Computed values

Calculations on GdFe2H6 (Fm-3m) (element: H) with PET-OMat, harmonic, on a structure that the potential relaxed and DFT didn't yield a root-mean-square displacement of H along one axis at 298 K by a learned potential of 0.196 Å.